Calculated properties

Ca2Cu3Si [Cm, No. 8] by r²SCAN -> Drude plasma energy ħΩ_p 2.93 eV, vF,rms 3.62 ×10⁵ m/s, figure of merit ρ0λ 24.0 ×10⁻¹⁶ Ω m², smallest principal plasma frequency 2.19 eV, ħω_p (max) 3.66 eV, product of bulk resistivity and mean free path (ρ0λ) along the optimal axis 17.9 ×10⁻¹⁶ Ω m²